1. InAs [No. 216], [100] compression with full transverse and shear relaxation: r2SCAN bond distance r_In–As (bond stretched most by the load, compressive strain 10%) 2.632 Å, bond distance r_In–As (bond stretched most by the load, compressive strain 12%) 2.632 Å, bond distance r_In–As (bond stretched most by the load, compressive strain 14%) 2.633 Å, bond distance r_In–As (bond stretched most by the load, compressive strain 16%) 2.634 Å, bond distance r_In–As (bond stretched most by the load, compressive strain 18%) 2.637 Å, bond distance r_In–As (bond stretched most by the load, compressive strain 20%) 2.639 Å